Calculated properties

According to HSE06, C$_\text{Si}$-Vac$_\text{Si}$ in 4H-silicon carbide (4H crystal, complex on hexagonal (h) and cubic (k) silicon sites, Q = -3, electron spin 1/2, roughly Cs geometry) has a net spin on all the C atoms of 0.96 electrons and a net spin on all the Si atoms of 0.04 electrons. According to r2SCAN on HSE06 geometries, C$_\text{Si}$-Vac$_\text{Si}$ in diamond cubic silicon (space group Fd$\bar{3}$m) (defect charge +1, electron spin 1/2, point symmetry close to C_3v) (remark: sensitive to the k-mesh) has a net spin on all the C atoms of 0.51 electrons and a net spin on all the Si atoms of 0.49 electrons. According to HSE06, O$_\text{C}$-Vac$_\text{C}$ in cubic diamond (carbon) (charge q = 0, electron spin 1, symmetry ≈ C_3v) has a net spin on all the C atoms of 1.99 electrons and a net spin on all the O atoms of 0.01 electrons. According to r2SCAN on HSE06 geometries, C$_\text{N}$-H$_\text{i}$ in beta-silicon nitride (space group P6$_3$/m) (net charge -1, electron spin 1/2, host N site with 3 bonds to Si averaging 1.74 Å, symmetry close to Cs) (remark: this charge is never the stable one) has a net spin on all the C atoms of 0.02 electrons, a net spin on all the H atoms of 0.01 electrons, a net spin on all the N atoms of 0.36 electrons and a net spin on all the Si atoms of 0.62 electrons. At the r2SCAN on HSE06 geometries level, C on O's site in α-quartz SiO2 (space group P3221) (charge +1, spin 1/2, about C1 symmetry) (remark: this charge is never the stable one) shows a net spin on all the C atoms of 0.72 electrons, a net spin on all the O atoms of 0.23 electrons and a net spin on all the Si atoms of 0.05 electrons. At the PBEsol on HSE06 geometries level, C$_\text{O}$ in baddeleyite (zirconia) (charge state -1, total spin 1/2, O site with CN = 4 (avg. O–Zr 2.21 Å), point group ≈ C1) (remark: this charge is never the stable one) shows a net spin on all the C atoms of 0.64 electrons, a net spin on all the O atoms of 0.23 electrons and a net spin on all the Zr atoms of 0.13 electrons. According to HSE06, C$_\text{O}$-C$_\text{O}$ in beta-gallium oxide (space group C2/m) (charge state -1, S = 1/2, on two O sites coordinated by 3 and 3 Ga at average distances of 1.87 and 1.87 Å respectively, approximately C_2h symmetry) has a net spin on all the C atoms of 0.57 electrons, a net spin on all the Ga atoms of 0.28 electrons and a net spin on all the O atoms of 0.15 electrons. At the DD-PBE0 on HSE06 geometries level, C$_\text{i}$ in zincblende SiGe (space group F$\bar{4}$3m) (chemically ordered alloy, defect charge +1, total spin 1/2, approximate point group C_2v) (remark: sensitive to the k-mesh) shows a net spin on all the C atoms of 0.44 electrons, a net spin on all the Ge atoms of 0.30 electrons and a net spin on all the Si atoms of 0.26 electrons.